| Formula | Space group | Case | Functional | Remark | Result |
|---|---|---|---|---|---|
| monoclinic NiBiF<sub>5</sub> | C2/c | - | DFT-HSE06 | not the ground state | computed widest gap in the density of states around E<sub>F</sub> 5.101 eV; computed energy of the lowest unoccupied state relative to the highest occupied state 5.101 eV; maximum site-projected spin moment 1.800 μB |
| hexagonal AlB<sub>2</sub>N<sub>3</sub> | P6<sub>3</sub>/mcm | two-dimensional (2D) nanosheet, 5L | rVV10 | - | computed energy band gap 3.06 eV |